Compound, Symmetry, System, Method, Remark, Result
"amorphous mixed oxide of indium, gallium and zinc in the atomic proportions 10:1:1", -, "In atom (bonded to 6 O; 2.61 Å from the defect) at interstitial H (charge -1; as a hydroxyl; nearest metals Zn at 2.5 Å, In at 2.6 Å, In at 2.6 Å, In at 3.0 Å and In at 3.3 Å)", HSE06 on r2SCAN geometries, "such values missed their lab check, which had only other elements; a learned potential made the glass; it may ionize in a larger cell; metals trap two of the electrons, and in HSE06 such forms are almost never as stable as charge +1", quadrupole coupling C_Q of ¹¹⁵In -157 MHz
Li5In4, P-3m1, r2SCAN structure, r²SCAN, -, ballistic conductance per area (across the (0001) plane) 0.316 ×10¹⁵ S/m²; ballistic conductance per area (across the (10-10) plane) 0.305 ×10¹⁵ S/m²; ballistic conductance per area (across the (11-20) plane) 0.307 ×10¹⁵ S/m²; ballistic conductance per area (across the (10-11) plane) 0.303 ×10¹⁵ S/m²
"amorphous mixed oxide of indium, gallium and zinc in the atomic proportions 1:2:1", -, "O atom (bonded to 2 In and 2 Zn; 3.00 Å from the defect) at an O vacancy (charge 0; the missing O was bonded to 3 In and 1 Ga; nearest metals In at 1.3 Å, Ga at 2.0 Å, In at 2.4 Å, In at 2.5 Å and Zn at 3.1 Å)", r²SCAN, not checked against measurements; a learned potential made the glass; with the core hole its sign may differ, initial-state O 1s binding-energy shift (relative to its element's mean in the defect-free film) 0.12 eV; initial-state O 1s binding-energy shift (relative to the same atom without the defect) -0.20 eV
amorphous In-Ga-Zn oxide (In:Ga:Zn = 4:2:3), -, "O atom (bonded to 2 In and 2 Zn; 3.17 Å from the defect) at an O vacancy (charge +2; the missing O was bonded to 1 In, 1 Ga and 2 Zn; nearest metals Zn at 2.3 Å, Zn at 2.3 Å, Ga at 2.9 Å, Ga at 3.2 Å and In at 3.7 Å)", r²SCAN, such values missed their lab check; a learned potential made the glass; includes a lasting rearrangement of the glass, quadrupole coupling C_Q of ¹⁷O 2.72 MHz; field-gradient asymmetry η 0.54
amorphous indium-gallium oxide (1:2 In:Ga), -, "O atom (bonded to 1 In and 2 Ga at 1.85 to 2.28 Å), sample 1, generated by quenching, no defect introduced", r²SCAN, such values missed their lab check; a learned potential made the glass, quadrupole coupling C_Q of ¹⁷O 4.37 MHz; field-gradient asymmetry η 0.67
"stack of α-In2Se3-type In2S3 (fourfold side down), α-In2Se3-type In2S3 (fourfold side up) and α-In2Se3-type In2S3 (fourfold side down) (bottom to top) in AbBcA BaCcB CaAbC stacking", -, "sites labeled bottom to top, uppercase for anions and lowercase for cations", optB86b-vdW, not checked against measurements, mean electrostatic potential at layer 2's atoms minus layer 1's (from the bottom) 16.3 mV; mean electrostatic potential at layer 3's atoms minus layer 2's (from the bottom) -2.9 mV
"ZrO2 in the monoclinic P21/c phase, Gd substituting on 6.25% of cation sites and F on 3.12% of anion sites", -, "zero stress, one Zr30Gd2O62F2 special quasirandom structure (SQS)", r2SCAN+rVV10, not checked against measurements, energy relative to the polar Pca21 phase -23.0 meV per formula unit
"initially bare CoSi2(111), ending in a Si-Co-Si trilayer, after adsorbing 16.4 H per nm²", -, 1.10 nm² surface cell, r2SCAN+rVV10, from a provisional projection, mean ICOHP of the intact back bonds to Co before the modification (surface Si bonded to 1 H of the added atoms) -2.43 eV; mean ICOHP of the intact back bonds to Co after the modification (surface Si bonded to 1 H of the added atoms) -2.05 eV
ordered Hf0.5Zr0.5O2, Pc, "H_i-C_O associate, polar orthorhombic phase, Hf and Zr in alternate (001) planes, charge 0, spin 1/2, on the O site with 2 Hf and 1 Zr at a mean 2.11 Å, about C1 symmetry, nucleus: Zr with 6 O at 2.05 to 2.29 Å and 1 C at 2.30 Å, 2.3 Å from the atom with the most spin", PBEsol on HSE06 geometries, this charge is never the stable one, quadrupole coupling eQVzz/h of ⁹¹Zr -19.4 MHz; net spin on the atom (in its Voronoi cell) 0.044 electrons
beta-Si3N4 (0001) with 6.0 OH and 6.0 NH groups per nm², -, "reaction Ru(dmbd)(CO)3 → Ru(dmbd)(CO)2* + CO (Ru(dmbd)(CO)3 = tricarbonyl(2,3-dimethylbutadiene)ruthenium), 1.50 nm² supercell", r2SCAN+rVV10, this method missed its lab check on barriers; the slab has a lower form, activation barrier (from the adsorbed state) 1.55 eV; transition-state energy (relative to the separated reactants) 0.86 eV
Cu(NH3)(H2O)2+ + NH3 = Cu(NH3)2+ + 2 H2O (in water), -, -, r2SCAN-D4/SMD//B3LYP-D4 with no outer waters, the same calculation in ωB97M-V/SMD missed its lab check; the method's mean absolute error on like measurements is 8.8 log units, log10 of the binding constant at 25 °C 8.7
α-cristobalite SiO2(101) with 4.9 single silanols per nm², -, "reaction O-H* + P(NMe2)3 → O-P(NMe2)2* + HNMe2 (first ligand exchange), 1.63 nm² cell", ωB97M-V//r2SCAN+rVV10, r2SCAN+rVV10 missed its lab check on barriers, "activation barrier (from the adsorbed state) 1.25 eV; transition-state energy (relative to the separated reactants) 0.33 eV; reverse barrier (from an intermediate) 1.43 eV; overall barrier (largest rise from any state to a later one, desorption included) 1.25 eV"